{"compound": "C on S's site in free-standing monolayer MoS2 (2H) under 2% biaxial tension", "method": "HSE06", "stable charge state at midgap Fermi level [e]": 0.00, "most positive thermodynamically stable charge [e]": 0.00, "most negative thermodynamically stable charge [e]": -1}